First-principles data

With r2SCAN+rVV10, we obtain for F2 adsorbed on the clean RuAl(110) surface (coverage 1.00 per nm², reacted: split into 2 × F (on Al and Ru), 1 F-F bond opened) a shortest bond from adsorbate F to surface Ru of 2.31 Å and a shortest bond from adsorbate F to surface Al of 1.76 Å.
Calculations on TiF4 on O-precovered Ru(0001) (quarter monolayer, hcp hollows, 2×2 periodicity) (adsorbed as the whole molecule, 0.99 per square nanometre) with r2SCAN+rVV10 (remark: a bond of the surface opens) yield a shortest bond from adsorbate F to surface Ru of 2.09 Å, a shortest bond from adsorbate Ti to surface O of 1.87 Å and a largest change in Ti-F bond length on adsorption of 0.230 Å.